Computed values

Crystal & Space group & System & Method & Remark & Result \\
\hline
Cu monomer on W(110) with a quarter of the first-layer atoms replaced by Ir & - & - & transition-state theory on r2SCAN+rVV10 & not checked against measurements; the added element's arrangement is assumed & hopping rate per path in the easiest direction at 25 °C 140000 s⁻¹; hopping rate per path in the easiest direction at 100 °C 3.7e+06 s⁻¹; hopping rate per path in the easiest direction at 250 °C 1.6e+08 s⁻¹; hopping rate per path in the easiest direction at 400 °C 1.2e+09 s⁻¹ \\
Ru(CH3NC(CH3)NCH2)(Me-amd) adsorbed on Al-terminated RuAl(100) & - & Me-amd: N,N'-dimethylacetamidinate & rev-vdW-DF2 & - & largest Ru-N bond length inside the adsorbate 2.32 angstrom \\
La-doped wurtzite Al$_{0.67}$Sc$_{0.33}$N with La on 16.7% of cation sites & - & (0001) film, ε$_{xx}$ = ε$_{yy}$ = -2%, single SQS cell (Al$_{24}$Sc$_{16}$La$_{8}$N$_{48}$) & PBEsol & the same calculation in r2SCAN+rVV10 missed its lab check & k_t² 13.1 % \\
gaseous WO2Me⁺ & - & singlet, cation of: methyldioxotungsten & ωB97X-D3(BJ) & - & distance between the central W atom and a coordinating O atom 1.666 angstrom; tungsten–carbon distance 2.064 angstrom; carbon–tungsten–oxygen angle 101 degrees; oxygen–tungsten–oxygen angle 104 degrees \\
dissociative electron attachment to gas-phase CF$_{4}$ yielding F⁻ and CF$_{3}$ & - & - & r2SCAN-D4//ωB97X-D3(BJ) & not checked against measurements & thermodynamic energy threshold E$_{thr}$ at 0 K 2.11 eV \\
wurtzite GaN co-doped with Zn (16.7% of cation sites) and Si (16.7% of cation sites) & - & (0001) film, +2% biaxial strain, one Ga$_{32}$Zn$_{8}$Si$_{8}$N$_{48}$ SQS, single-domain & LDA & not checked against measurements & elastic stiffness coefficient c11 (Voigt notation) 322 GPa; elastic stiffness coefficient c12 (Voigt notation) 107 GPa; elastic stiffness coefficient c13 (Voigt notation) 96 GPa; elastic stiffness coefficient c33 (Voigt notation) 360 GPa; elastic stiffness coefficient c44 (Voigt notation) 96 GPa \\
Si(100)-(2×1):H with H–Si–Si–H dimers & - & O atom (in C8H11O2Si; bonded to C and Si; one of 2 alike) of the adsorbed product of the step Si-H* + SiPh(OMe)3 → Si-SiPh(OMe)2* + MeOH, areal coverage of 0.85 per square nanometer & r2SCAN ΔSCF on r2SCAN+rVV10 geometries & its lab check passed, but had no case like this; the product may have lower forms & E$_{B}$(O 1s) (adsorbate-free surface E$_{vac}$ = 0, calibrated to one experimental line) 536.77 eV \\
the reaction CH2NH* → CH2N* + H* on Si-terminated MnP-type RhSi(011) (axes b < a < c) & - & - & r2SCAN+rVV10//rev-vdW-DF2 & the same calculation in rev-vdW-DF2 missed its lab check & activation energy from the adsorbed reactant 1.14 eV; apparent activation energy relative to the gas-phase reactant -0.55 eV \\
hexagonal CaZnSn & P6$_{3}$/mmc & DFT-r2SCAN optimised crystal structure & LAK + Boltzmann transport with a constant mean free path & not checked against measurements & orbital magnetoresistance with the field perpendicular to the current (three-axis average, field × mean free path = 100 T nm) 4.0 %; orbital magnetoresistance with the field perpendicular to the current (three-axis average, field × mean free path = 1000 T nm) 160 %; orbital Δρ/ρ (B ∥ I, three-axis average, Bℓ = 100 T nm) 0.66 %; orbital Δρ/ρ (B ∥ I, three-axis average, Bℓ = 1000 T nm) 9.3 % \\
second intermediate in the aqueous cleavage of the Si-Si bond of SiH(SiH3)(OH)-SiH3 (a cluster model of silicon) by F⁻ & - & 3 further explicit waters, etchant at 1 mol/L, associative path; at this point: with the bond broken and a new group on the center & B3LYP-D4/C-PCM & - & Si–Si distance to the leaving group 4.109 angstrom; internuclear separation R(Si–F) of the new bond 1.648 angstrom; bond angle between the newly attached and departing groups 110 degrees \\
a free-standing (100) film of 8 cation layers cut from rock salt (Fm-3m) MgO & - & 2×2 cell, with 2 × (O replaced by 2 F) on each face per 35 Å² cell & one-shot HSE06 on r2SCAN+rVV10 orbitals and geometries & not checked against measurements; the k-mesh can miss a band edge & energy from the valence band maximum to the vacuum level (average of both surfaces) 7.35 eV; χ (mean of both faces) 2.23 eV; calculated bandgap energy (counting any surface states) 5.12 eV \\
4H-SiC & P6$_{3}$mc & Fe$_{\mathrm{Si}}$ defect, 4H polytype, charge -2, spin 2, on the hexagonal site of Si, about Cs symmetry, nucleus: Fe with 4 C at 2.04 to 2.05 Å, part of the defect and with the most spin & DD-PBE0 on HSE06 geometries & sensitive to the k-mesh & Voronoi spin population of the atom 3.362 electrons \\
orthorhombic Ni$_{2}$Si & Pnma & F$_{\mathrm{i}}$ defect, at 1 bar F$_{2}$, assuming no compound formation & PBEsol on rescaled r2SCAN geometries & not checked against measurements & log10 of the fluorine solubility (atoms per host atom) at 100 °C -22.3; log10 of the fluorine solubility (atoms per host atom) at 400 °C -14.3; log10 of the fluorine solubility (atoms per host atom) at 800 °C -10.6 \\
isolated system of one neutral scandium atom and one neutral iodine atom & - & lowest-energy electronic solution found, vs. two non-interacting atoms & scalar-relativistic r2SCAN & not checked against measurements & interaction energy at a separation of 0.6 Å 1058.7 eV; interaction energy at a separation of 0.7 Å 628.4 eV; interaction energy at a separation of 0.8 Å 399.8 eV; interaction energy at a separation of 0.9 Å 267.7 eV; interaction energy at a separation of 1 Å 183.3 eV; interaction energy at a separation of 1.1 Å 124.8 eV \\
amorphous InGaZnO$_{4}$ with a low mass density of 5.53 g cm⁻³ & - & O atom (of a hydroxyl; neighbours Ga at 2.03 Å (which has 5 O), In at 2.08 Å (4 O); H at 0.981 Å; 0.98 Å from the defect) at interstitial H (charge +1; as a hydroxyl; nearest metals Ga at 2.4 Å, In at 2.7 Å, Ga at 2.8 Å, Zn at 2.9 Å and In at 3.5 Å) & r2SCAN & not checked against measurements; a learned potential made the glass; without the cell's charged background, about 0.2 eV higher per unit of positive charge; with the core hole its sign may differ & initial-state oxygen 1s core-electron binding energy minus its mean value in the film without defects 1.32 eV; initial-state oxygen 1s core-electron binding energy minus that of the same atom without the defect 1.33 eV \\
substitutional nitrogen on the oxygen site with additional hydrogen in the vicinity of the amorphous Al$_{2}$O$_{3}$/bixbyite In$_{2}$O$_{3}$(001) interface & - & 0.1 Å from interface 1, on the bixbyite In$_{2}$O$_{3}$ side & HSE06 & one site in one model; includes a wider rearrangement of the stack; not checked against measurements & binding energy relative to an isolated H atom with the Fermi level at midgap of bixbyite In$_{2}$O$_{3}$ (positive = bound) 4.11 eV \\
α-Al2O3 & R-3c & Au on Al's site, in its lowest form at each charge & HSE06 & not checked against measurements & lowest principal elastic dipole moment at charge -2 and E$_{F}$ = E$_{v}$ (positive sign: defect expands the lattice) 11.0 eV; intermediate principal value of the elastic dipole tensor (positive = expansive) for charge state -2, Fermi level at the VBM 35.4 eV; largest principal value of the elastic dipole tensor in charge state -2 with the Fermi level at the VBM (positive for lattice expansion) 35.4 eV \\
the gas-phase reaction Sn(nacnac)2 → Sn(nacnac) + nacnac & - & nacnac: N,N'-dimethyl-2,4-pentanediiminato & a collision-limit estimate on ωB97M(2)//PBE0-D3(BJ) & not checked against measurements & upper bound on log10(k∞/s⁻¹) at 200 °C -11.6; upper bound on log10(k∞/s⁻¹) at 300 °C -5.8; upper bound on log10(k∞/s⁻¹) at 400 °C -1.7 \\
amorphous SiO$_{2}$ surface with an OH density of 4.1 nm⁻² & - & NH3 adsorbed on a full inhibitor layer of acetic acid (bound by AcOH + OH* → C2H3O2* + H2O; 3.4 per nm²), supercell area of 1.45 nm² & rev-vdW-DF2//r2SCAN+rVV10 & r2SCAN+rVV10 missed its lab check on layers' densities and losses; one patch of a glass that a learned potential made; the slab has a lower form & adsorption energy for molecular (undissociated) adsorption, negative if favourable -0.51 eV \\
gas-phase dissociative ionization e⁻ + ZrCl4(NHMe2) → ZrCl3(NHMe2) + Cl⁺ + 2 e⁻ & - & - & PBE0-D3(BJ)//ωB97X-D3(BJ) & not checked against measurements & thermodynamic energy threshold E$_{thr}$ at 0 K 17.64 eV \\
non-crystalline Si$_{3}$N$_{4}$ with 4.3 surface NH$_{2}$ and 4.3 surface NH per square nanometer & - & reaction N-H* + Hf(OtBu)4 → N-Hf(OtBu)3* + tBuOH (Hf(OtBu)4 = tetrakis(tert-butoxo)hafnium) at a full inhibitor layer of acetic acid (bound by AcOH + NH2* → C2H3O2* + NH3; 4.3 per nm²), less one molecule per cell,, 1.16 nm² surface unit cell, gas-phase pressure of 10 Pa & transition-state theory on HSE06-D3(BJ)//r2SCAN+rVV10 & not checked against measurements; crowded by its periodic images; its edge-sharing tetrahedra may be unusually reactive; one patch of a glass that a learned potential made; the slab has a lower form; with estimated vibrations & log₁₀ of the net reaction rate per surface site (s⁻¹) at 150 °C, side reactions ignored -21.9; log₁₀ of the net reaction rate per surface site (s⁻¹) at 250 °C, side reactions ignored -19.2; log₁₀ of the net reaction rate per surface site (s⁻¹) at 350 °C, side reactions ignored -17.4 \\
rutile-based superlattice of TiO$_{2}$ and SnO$_{2}$ layered parallel to the (100) plane & - & 5 and 1 cation planes in turn, stress-free, space group P2, the ideal rutile cell's axes, single domain at 0 K and fixed strain & PBEsol & the same calculation in r2SCAN+rVV10 missed its lab check; the rutile cell can't hold a distortion that may lower it; functionals disagree on whether it's polar; the cell is polar, so this may be a frozen ferroelectric's response; undoped rutile TiO2 comes out much too soft & ⟨ε$_{s}$⟩ 136; out-of-plane static dielectric constant 57.7; static dielectric constant along a 57.7; static dielectric tensor component ε$_{bb}$ 102; static k value in the c direction 248 \\
gaseous Co(CO)2 & - & name: dicarbonylcobalt & ωB97M-V//ωB97X-D3(BJ) & - & vertical IP 6.95 eV \\
an isolated pair of neutral Pd and Bi atoms & - & lowest electronic state found, relative to the separate atoms & scalar-relativistic MP2 & not checked against measurements; lacks spin-orbit coupling, which matters here & interaction energy at a separation of 1.2 Å 137.6 eV; interaction energy at a separation of 1.3 Å 88.53 eV; interaction energy at a separation of 1.4 Å 56.28 eV; interaction energy at a separation of 1.5 Å 35.40 eV; interaction energy at a separation of 1.6 Å 21.77 eV; interaction energy at a separation of 1.8 Å 6.955 eV \\
reaction Mo(N(CH3)2)4(g) + 4 H2O2(g) → Mo(s) + 8 CO(g) + 16 H2(g) + 2 N2(g) & - & - & optB88-vdW//rev-vdW-DF2 & this method missed its lab check, putting depositions too far uphill & reaction energy without zero-point or thermal corrections 1.73 eV; Δ$_{r}$G at 200 °C, p$_{i}$ = 1 bar for every gas -15.23 eV; Δ$_{r}$G at 300 °C, p$_{i}$ = 1 bar for every gas -17.99 eV; Δ$_{r}$G at 400 °C, p$_{i}$ = 1 bar for every gas -20.78 eV \\
elementary step SiHCl* → SiH* + Cl* on the Si-terminated (011) surface of PtSi (axes b < a < c) & - & - & harmonic transition-state theory on r2SCAN+rVV10//rev-vdW-DF2 & the same calculation in rev-vdW-DF2 missed its lab check on barriers & log10(k$_{1}$/s⁻¹), forward step, T = 200 °C 8.0; log10(k$_{1}$/s⁻¹), forward step, T = 300 °C 8.8; log10(k$_{1}$/s⁻¹), forward step, T = 400 °C 9.3; log10(k$_{rev}$/s⁻¹) at 300 °C, per site at unit coverages 4.2 \\
B1-phase AlN with Li occupying 4.17% and Ti occupying 8.33% of cation sites & - & fully relaxed, single Al$_{42}$Ti$_{4}$Li$_{2}$N$_{48}$ SQS & r2SCAN+rVV10 & - & average effective coordination number of Al 5.9; average bond distance of Al to its bonded neighbors 2.021 angstrom; average effective coordination number of Li 6.0; average bond distance of Li to its bonded neighbors 2.120 angstrom; average effective coordination number of Ti 5.8; average bond distance of Ti to its bonded neighbors 2.036 angstrom \\
alpha-Ga$_{2}$O$_{3}$ & - & P$_{\mathrm{Ga}}$ defect & DD-RSH-CAM & - & nearest-neighbour P–O distance, charge state +2 1.66 angstrom; off-center displacement of P (charge state +2) 0.18 angstrom; nearest-neighbour P–O distance, charge state 0 1.66 angstrom; off-center displacement of P (charge state 0) 0.32 angstrom \\
the aqueous equilibrium [Ru(H2O)6]³⁺ + C6H6NO6³⁻ ⇌ [Ru(C6H6NO6)(H2O)2] + 4 H2O & - & ligand, in any protonation state: nitrilotriacetate & r2SCAN-D4/SMD//B3LYP-D4 with no outer waters & the same calculation in ωB97M-V/SMD missed its lab check; the method's mean absolute error on like measurements is 8.8 log units & log10 of the complex formation constant at 25 °C 58.6 \\
the reactant complex of the gas-phase protolysis ScCl3 + N2H4 → Sc(NH2NH)Cl2 + HCl & - & singlet & PBE0-D3(BJ)//ωB97X-D3(BJ) & not checked against measurements & relative enthalpy ΔH at 298 K (isolated reactants taken as zero) -157.6 kJ mol⁻¹ \\
isolated system of one neutral chlorine atom and one neutral zinc atom & - & lowest-energy state found, separate α and β spatial orbitals & scalar-relativistic r2SCAN & - & total spin squared ⟨S²⟩ at an interatomic distance of 1.8 Å 0.75; total spin squared ⟨S²⟩ at an interatomic distance of 2 Å 0.75 \\
aqueous cleavage of the Si-O bond of SiF2-O in the ring SiF2O(SiH2O) (a cluster model of strained SiO2) by F⁻ & - & explicit solvation by 3 further H2O, 1 mol dm⁻³ etchant, associative mechanism as an alternative to the lowest route found & DLPNO-CCSD(T)/CBS//B3LYP-D4 plus ωB97M-V/SMD solvation & this method missed its lab check; rough, as a constrained structure stands in for a saddle & ΔG‡(25 °C, largest rise from reactants or any earlier minimum) 57.8 kJ mol⁻¹ \\